Compound, Case, Method, ECN(Gd), Mean bond length around Gd [Å], ECN(O), Mean bond length around O [Å]
"monoclinic (P21/c) Hf0.5Zr0.5O2 with La on 6.25% of the cation sites, Gd on 6.25% of the cation sites and compensating vacancies on 3.12% of the O sites", "stress-free, one quasi-random Hf14Zr14La2Gd2O62 cell", r²SCAN+rVV10, 6.4, 2.300, 3.3, 2.143